[r²SCAN+rVV10] LaNa2KBr6 [R3]: centroid of the occupied Br 4p PDOS (E_VBM = 0) = -0.81 eV
[r²SCAN+U] Fe4NiCuO8 [C2/m]: linear pressure coefficient of Eg = -11.2 meV/GPa, computed volumetric deformation potential of the energy gap = 2.16 eV, computed aV (lowest direct gap) = 2.21 eV, logarithmic volume derivative of the magnetic moment = 0.14, bulk modulus B = 193 GPa